Computed values

Task: estimate the r²SCAN result for fluorine solute at the Σ7 CSL symmetric tilt boundary (321)[-111] in fcc iridium (substituting on the most compressed Ir site, one solute atom per 0.83 nm²) (remark: this method missed its lab check).
Answer: segregation energy relative to a substitutional site in bulk Ir (negative = favorable segregation) -0.11 eV